First-principles data

Cu3SeI (P1) by r2SCAN+rVV10 shifted to the HSE06 gap => long-wavelength refractive index 2.83, optical dielectric constant 7.99, 589 nm refractive index 3.07, Δn (long-wavelength limit) 0.247, Δn(589 nm) 0.535, photon energy hν at the 1 per micron onset of direct absorption 1.31 eV
cubic Fr2PCl7 (Fm-3m) by r2SCAN+rVV10 shifted to the HSE06 gap => long-wavelength refractive index 2.11, optical dielectric constant 4.44, 589 nm refractive index 2.59, photon energy hν at the 1 per micron onset of direct absorption 2.33 eV, theoretical absorption onset energy minus bandgap 0.46 eV, photon energy hν at the 10 per micron onset of direct absorption 2.44 eV
trigonal SbTeAt (P3m1) by r2SCAN shifted to the HSE06 gap + SOC => long-wavelength refractive index 4.68, optical dielectric constant 21.9, 589 nm refractive index 4.23, Δn (long-wavelength limit) 0.848, Δn(589 nm) 0.759, photon energy hν at the 1 per micron onset of direct absorption 0.41 eV
monoclinic As2Se3 (P21/m) by r2SCAN+rVV10 shifted to the HSE06 gap => long-wavelength refractive index 4.57, optical dielectric constant 20.9, 589 nm refractive index 5.47, Δn (long-wavelength limit) 0.592, Δn(589 nm) 0.483, photon energy hν at the 1 per micron onset of direct absorption 1.18 eV [experiment: As2Se3 (amorphous): refractive index 2.78 (at 8000 nm); As2Se3 (phase not stated): electronic permittivity 10.5 (along a, 300 K)]
rhombohedral KTlSr2Cl6 (R3) by r2SCAN+rVV10 shifted to the HSE06 gap => long-wavelength refractive index 1.68, optical dielectric constant 2.82, 589 nm refractive index 1.71, Δn (long-wavelength limit) 0.017, Δn(589 nm) 0.018, Abbe coefficient 35
monoclinic KMo5O13 (P21) by r2SCAN+U shifted to the HSE06 gap => long-wavelength refractive index 3.06, optical dielectric constant 9.38, 589 nm refractive index 2.55, Δn (long-wavelength limit) 0.573, Δn(589 nm) 0.280, photon energy hν at the 1 per micron onset of direct absorption 0.77 eV
Sc2Se3 (R-3m) by r2SCAN+rVV10 shifted to the HSE06 gap => long-wavelength refractive index 2.77, optical dielectric constant 7.65, 589 nm refractive index 3.09, Δn (long-wavelength limit) 0.237, Δn(589 nm) 0.342, photon energy hν at the 1 per micron onset of direct absorption 2.73 eV
monoclinic Li4CuTaO6 (C2) by r2SCAN shifted to the HSE06 gap => long-wavelength refractive index 2.15, optical dielectric constant 4.60, 589 nm refractive index 2.29, Δn (long-wavelength limit) 0.145, Δn(589 nm) 0.190, Abbe coefficient 8.0
LiCoAsO4 (Pnma) by r2SCAN+U shifted to the HSE06 gap => long-wavelength refractive index 1.81, optical dielectric constant 3.28, 589 nm refractive index 1.84, Δn (long-wavelength limit) 0.052, Δn(589 nm) 0.052, Abbe coefficient 42
monoclinic MnCmTeO6 (C2/c) by r2SCAN+U shifted to the HSE06 gap => long-wavelength refractive index 2.00, optical dielectric constant 3.99, 589 nm refractive index 2.05, Δn (long-wavelength limit) 0.150, Δn(589 nm) 0.178, Abbe coefficient 24
rhombohedral Li6TeO6 (R-3) by r2SCAN shifted to the HSE06 gap => long-wavelength refractive index 1.69, optical dielectric constant 2.87, 589 nm refractive index 1.72, Δn (long-wavelength limit) 0.004, Δn(589 nm) 0.005, Abbe coefficient 49
monoclinic SrZnGe2O6 (C2/c) by r2SCAN shifted to the HSE06 gap => long-wavelength refractive index 1.72, optical dielectric constant 2.94, 589 nm refractive index 1.74, Δn (long-wavelength limit) 0.043, Δn(589 nm) 0.044, Abbe coefficient 44